Computed values

We ran PBEsol on r2SCAN+rVV10 geometries on a free-standing (111) film of 5 cation layers cut from cubic P-43m HfO2 (with 1 HF taken up on each face per 44 Å² cell) (remark: not checked against measurements; the film left that phase as it relaxed, and what it became depends on the search) and found that its excess energy per surface area (mean of both faces, relative to the crystal and free HF at 0 K) is 0.332 J/m² and its energy relative to the bulk monoclinic (P21/c) phase and free HF at 0 K is 247.7 meV per cation.